First-principles data

With HSE06, we obtain for Sb_Sn in monoclinic Mg4SnSe6 (space group #9) (remark: further charges may be stable) a transition level above valence band (+1/-1) of 1.88 eV and a transition level below conduction band (+1/-1) of 0.80 eV.

Calculations on F_O in orthorhombic Sr2SnO4 (space group #64) (Wyckoff site 8f, x = 0, y = 0.16, z = 0.05) with r2SCAN with HSE06 band edges yield a unpaired electrons (charge +1) of 0.00, a unpaired electrons (charge 0) of 1 and a unpaired electrons (charge -1) of 0.00.

With r²SCAN, we obtain for a (001)-oriented surface of orthorhombic Li2Nd2Ge3 (space group #63) (LiGe termination above Nd2Ge) a work function of 3.61 eV.

With r2SCAN with HSE06 band edges, we obtain for W_Nb in monoclinic AgNb(PO4)2 (space group #12) a unpaired electrons (charge +1) of 0.00, a unpaired electrons (charge 0) of 1 and a unpaired electrons (charge -1) of 2.

Calculations on P on C's site next to a vacancy of C in 4H-SiC (space group P63mc) with HSE06 yield a binding energy (positive if they attract) (P_C(+1) + v_C(+2) → P_C–v_C(+3)) of -0.49 eV, a binding energy (positive if they attract) (P_C(+1) + v_C(+1) → P_C–v_C(+2)) of 0.27 eV, a binding energy (positive if they attract) (P_C(+1) + v_C(0) → P_C–v_C(+1)) of 1.04 eV and a binding energy (positive if they attract) (P_C(+1) + v_C(-2) → P_C–v_C(-1)) of 2.01 eV.

With r2SCAN with HSE06 band edges, we obtain for Ti_Sm in tetragonal Sm2Ti2O5S2 (space group #139) (remark: further charges may be stable) a unpaired electrons outside 4f shells (charge +1) of 0.00 and a unpaired electrons outside 4f shells (charge 0) of 1.

With r2SCAN+rVV10, we obtain for a (001)-oriented surface of monoclinic Ba2VSe4 (space group #11) (Ba termination above Se) a work function of 3.08 eV.

With r²SCAN, we obtain for a random solid solution of Cu0.75Fe2.25Sn (space group #194) a formation energy of 0.10 eV/atom.